Calculated properties

Task: estimate the ωB97M-V//ωB97X-D3(BJ) result for gaseous Rh(acac)3 (name: tris(acetylacetonato)rhodium).
Answer: Rh 4d weight in the excess-electron MO of the relaxed anion 66 %, O 2p weight in the excess-electron MO of the relaxed anion 23 % and rms radius of the added electron's orbital at the anion equilibrium geometry 1.7 Å

Task: estimate the DFT (r2SCAN) result for a Ga atom (bonded to 4 O; 3.69 Å from the defect) at an O vacancy holding one H (charge +1; as H on metal; the missing O was bonded to 1 In, 1 Ga and 2 Zn; nearest metals Ga at 1.9 Å, Zn at 2.0 Å, In at 2.5 Å, Zn at 2.6 Å and Zn at 3.3 Å) in amorphous mixed oxide of indium, gallium and zinc in the atomic proportions 1:1:4 (remark: such values missed their lab check; a learned potential made the glass).
Answer: ⁷¹Ga QCC (C_Q) 11.7 MHz and asymmetry parameter of the nuclear quadrupole interaction 0.45

Task: estimate the optB88-vdW//rev-vdW-DF2 result for CH2CHCHCH2* + O* → CH2CHCCH2* + OH* on Ru(10-15) (remark: not checked against measurements).
Answer: ΔE of reaction with adsorbates at infinite separation 0.80 eV

Task: estimate the transition-state theory on rev-vdW-DF2//r2SCAN+rVV10 result for the reaction Si2H6(g) → SiH3* + SiH3* (dissociative adsorption) at the two atoms of one dimer (bare Si and bare Si) on otherwise H-covered Si0.75Ge0.25(001)-2×1, strained to the lattice of Si (−1.0%) (2.36 nm² cell) (remark: r2SCAN+rVV10 missed its lab check on barriers; one random arrangement of the alloy).
Answer: log10 of the reaction rate per free site in s⁻¹ from the gas at 1 Torr and 400 °C 0.8, log10 of the reaction rate per free site in s⁻¹ from the gas at 1 Torr and 600 °C 1.1, log10 of the reaction rate per free site in s⁻¹ from the gas at 1 Torr and 800 °C 1.4, log10 of the reaction rate per free site in s⁻¹ from the gas at 1 Torr and 1000 °C 1.6, log10 of the rate constant in s⁻¹ from the adsorbed state at 400 °C 9.0 and log10 of the rate constant in s⁻¹ from the adsorbed state at 600 °C 9.9

Task: estimate the HSE06 on r2SCAN geometries result for an O atom (bonded to 1 In and 2 Ga at 1.85 to 2.13 Å) (the 3rd highest in coupling of 3 such) in amorphous In-Ga oxide (In:Ga = 1:5) (defect-free, quenched sample 2) (remark: such values missed their lab check; a learned potential made the glass).
Answer: C_Q(¹⁷O) 5.67 MHz

Task: estimate the DFT (r2SCAN) result for the Σ29 (423)[11-2] symmetric tilt grain boundary in L12 Al3Sc (remark: not checked against measurements).
Answer: excess energy of the grain boundary per unit area 1.046 J/m2 and Vxs/A 0.35 Å

Task: estimate the PBEsol + Boltzmann transport with a constant mean free path result for Ir3Ge7 (space group Im-3m) (at the r2SCAN equilibrium geometry) (remark: not checked against measurements).
Answer: three-axis average of the transverse orbital MR at a field-mean free path product of 100 T nm 5.1 %, three-axis average of the transverse orbital MR at a field-mean free path product of 1000 T nm 170 %, longitudinal orbital MR ratio [ρ(B) − ρ(0)]/ρ(0) at Bℓ = 100 T nm, three-axis mean 1.8 % and longitudinal orbital MR ratio [ρ(B) − ρ(0)]/ρ(0) at Bℓ = 1000 T nm, three-axis mean 8.2 %

Q: What does transition-state theory on optB88-vdW//r2SCAN+rVV10 give for the reaction O-H* + Ru(EtCp)2 → O-Ru(EtCp)* + EtCpH (Ru(EtCp)2 = bis(ethylcyclopentadienyl)ruthenium) on a-Al2O3 (7.2 OH/nm²) (lateral cell area 1.11 nm², under 10 Pa of gas) (remark: r2SCAN+rVV10 missed its lab check on sticking probabilities; includes a surface proton's move; one patch of a glass that a learned potential made; the slab has a lower form)?
A: The log10(r_net / s⁻¹) per site at 150 °C, competing reactions neglected is -11.0, the log10(r_net / s⁻¹) per site at 250 °C, competing reactions neglected is -8.1, the log10(r_net / s⁻¹) per site at 350 °C, competing reactions neglected is -7.1 and the log10(r_net / s⁻¹) per site at 450 °C, competing reactions neglected is -6.5.

Q: What does HSE06 on r2SCAN geometries give for an O atom (bonded to 1 In, 1 Ga and 2 Zn; 3.03 Å from the defect) at an O vacancy holding two H (charge 0; as two H on metals; the missing O was bonded to 2 In and 2 Zn; nearest metals Zn at 2.1 Å, Zn at 2.2 Å, In at 2.2 Å, In at 2.5 Å and Zn at 3.5 Å) in amorphous mixed oxide of indium, gallium and zinc in the atomic proportions 1:1:2 (remark: such values missed their lab check; a learned potential made the glass)?
A: The C_Q(¹⁷O) is 4.00 MHz.

Task: estimate the r2SCAN+rVV10 result for ZrO2:Sr (Pca2₁, Sr on 6.25% of cation sites, 3.12% of O sites vacant for charge balance), dopants filling adjacent (010) cation planes in turn (zero stress, Zr30Sr2O62 supercell, single domain, axis 1 ∥ long axis, axis 3 ∥ P (fluorite reference)) (remark: not checked against measurements).
Answer: C11 326 GPa, C22 344 GPa, C33 359 GPa, C23 121 GPa, C13 104 GPa and C12 131 GPa

Q: What does r2SCAN+rVV10//rev-vdW-DF2 give for the dissociation of adsorbed SiH2Br into adsorbed SiH2 and Br on Mo(110) (remark: not checked against measurements)?
A: The ΔE of reaction with adsorbates at infinite separation is -1.28 eV.

Q: What does transition-state theory on rev-vdW-DF2 with r2SCAN+rVV10's prefactor give for a single C adatom on bare GaN(10-10) (remark: the same calculation in r2SCAN+rVV10 missed its lab check on barriers; the adatom is metastable, as it's lower once it enters or rearranges the surface)?
A: The Γ_hop per path in the second easiest direction at 25 °C is 7.4e-40 s⁻¹, the Γ_hop per path in the second easiest direction at 100 °C is 2e-29 s⁻¹, the Γ_hop per path in the second easiest direction at 250 °C is 1.6e-17 s⁻¹ and the Γ_hop per path in the second easiest direction at 400 °C is 6.5e-11 s⁻¹.

Q: What does LAK on r2SCAN geometries give for a Zn atom (bonded to 4 O; 3.71 Å from the defect) at interstitial H (charge -1; as a hydroxyl; nearest metals Zn at 2.3 Å, Zn at 2.4 Å, Ga at 2.6 Å, Ga at 2.6 Å and Ga at 2.9 Å) in amorphous Ga-Zn oxide (Ga:Zn = 1:2) (remark: such values missed their lab check; a learned potential made the glass; metals trap two of the electrons, and in HSE06 such forms are almost never as stable as charge +1)?
A: The ⁶⁷Zn quadrupole coupling C_Q (eQV_zz/h) is -17.6 MHz.

Q: What does ωB97M-V//ωB97X-D3(BJ) give for formation of the F⁺ fragment ion from gaseous AlFBr2⁺ by neutral loss of AlBr2 (remark: not checked against measurements)?
A: The E_diss at 0 K is 13.21 eV.

Q: What does rev-vdW-DF2 give for the band of the scissor of NH2 bonded to Hf and Si (the higher in wavenumber of 2 such; one mode per cell) at the reacting site after the step N-H* + Hf(OMe)4 → N-Hf(OMe)3* + MeOH on NH2/NH-terminated β-Si3N4(0001) (6.0 NH2 nm⁻², 6.0 NH nm⁻²) (supercell cross-section 1.5 nm²) (remark: not checked against measurements; the product may have lower forms)?
A: The IR band intensity per simulation cell (electric field along the surface normal) is 15 km/mol.

Task: estimate the ωB97M-V/SMD//B3LYP-D4 result for the first transition state in the aqueous cleavage of the Si-N bond of Si(NH2)2(OH)-NHSiH3 (a cluster model of silicon nitride) by F⁻ (3 further explicit waters, etchant at 1 mol/L, associative path; at this point: Si-F forms).
Answer: Wiberg bond order between the central Si and the leaving N 0.76, IAO partial charge of the central Si 1.79 e, IAO atomic charge on the departing N atom -1.19 e and Wiberg bond order of the Si–F bond being formed 0.12

Task: estimate the DFT (r2SCAN) result for a Zn atom (bonded to 4 O; 3.04 Å from the defect) at interstitial H (charge -1; as H on metal; nearest metals Zn at 1.7 Å, In at 2.0 Å, Zn at 3.0 Å, In at 3.0 Å and Zn at 3.5 Å) in amorphous mixed oxide of indium, gallium and zinc in the atomic proportions 2:1:3 (remark: not checked against measurements; a learned potential made the glass; usually not the lowest form at this charge; without the cell's charged background, about 0.2 eV higher per unit of positive charge; with the core hole its sign may differ).
Answer: initial-state zinc 1s core-electron binding energy minus its mean value in the film without defects 0.21 eV and Zn 1s binding energy shift in the initial-state approximation, relative to the same atom without the defect -0.10 eV

Task: estimate the r2SCAN-D4//ωB97X-D3(BJ) result for the reaction RuF2Cl(g) + e⁻ → RuFCl⁺(g) + F(g) + 2e⁻ (remark: not checked against measurements).
Answer: 0 K thermochemical threshold energy 13.49 eV

Task: estimate the DFT (PBEsol) result for a single Mo adatom on two layers of pseudomorphic W on Ta(110) (remark: the same calculation in r2SCAN+rVV10 missed its lab check on metal adatoms; the added element's arrangement is assumed).
Answer: adatom adsorption energy, E_ads = E(slab+atom) − E(slab) − E(atom) -6.094 eV

Q: What does LAK on r2SCAN geometries give for an O atom (bonded to 3 In and 1 Zn; 3.71 Å from the defect) at an O vacancy (charge +2; the missing O was bonded to 3 In and 1 Zn; nearest metals Zn at 1.9 Å, In at 1.9 Å, In at 2.6 Å, In at 2.9 Å and In at 3.0 Å) in amorphous In-Ga-Zn oxide (In:Ga:Zn = 3:1:2) (remark: such values missed their lab check; a learned potential made the glass)?
A: The C_Q(¹⁷O) is -2.15 MHz.

Q: What does ωB97X-D3(BJ) give for the post-reaction complex of the ligand exchange SnCl2 + AlH3 → SnHCl + AlH2Cl in the gas phase (multiplicity = 1)?
A: The entropy with respect to the infinitely separated reactants (298 K, 1 bar) is -141.7 J/(mol K), the Sn–Al bond length (additional bond between the reactants) is 3.05 Å, the order of the additional tin-aluminum bond between the two reacting species from Mayer analysis is 0.21, the Sn–H bond length (additional bond between the reactants) is 1.94 Å, the order of the additional tin-hydrogen bond between the two reacting species from Mayer analysis is 0.46 and the Cl–Al bond length (additional bond between the reactants) is 2.23 Å.

Task: estimate the ωB97M-V/SMD//B3LYP-D4 with no outer waters result for the [Hf(C2H5NO2)(OH)2(H2O)3]²⁺ complex in water (distorted pentagonal bipyramidal, singlet, ligand bound by 2 carboxyl O, protonated at amine N; ligand, in any protonation state: glycinate).
Answer: E(HOMO) -11.155 eV, lowest unoccupied MO energy (orbital may be spatially diffuse) 0.456 eV, ΔG_solv (implicit solvent) -893.6 kJ/mol and dipole moment about the center of mass 21.15 D

Task: estimate the rev-vdW-DF2//r2SCAN+rVV10 result for the etch step (*O)3SnF + HF(g) → (*O)2SnF2···*OH (HF adding across the Sn-O back bond; Sn in place of the reacting Si atom) on α-cristobalite SiO2(101) with 4.9 single silanols per nm² (1.63 nm² cell) (remark: not checked against measurements; a lower adsorbed state, with the proton already passed, may exist).
Answer: energy of adsorption before reaction (negative = favourable) -0.57 eV

Task: estimate the ωB97M-V//ωB97X-D3(BJ) result for Rh(NH2)2⁻(g) → Rh(NH2)(g) + NH2⁻(g) (remark: not checked against measurements; a ground state's spin is unsure).
Answer: E_diss at 0 K 3.34 eV